Calculated properties

| compound | case | functional | distance between the Mo-Mo neighbours that the load stretches most (at the highest stress) [Å] | radius of the largest void, to the nearest nucleus (at the highest stress) [Å] | largest lateral slip between neighbouring atoms (at the highest stress) [Å] |
|---|---|---|---|---|---|
| Si substituting for Mo at the Σ5 (310)[001] symmetric tilt grain boundary in bcc Mo | coverage of 1 Si per 0.31 nm² of grain boundary, loaded in tension perpendicular to the boundary at 0 K without Poisson contraction, 52-site bicrystal supercell with a smallest lateral dimension of 5.2 Å and boundaries separated by 13 Å, strain referenced to the pristine bicrystal's length | r²SCAN | 3.41 | 2.4 | 0.3 |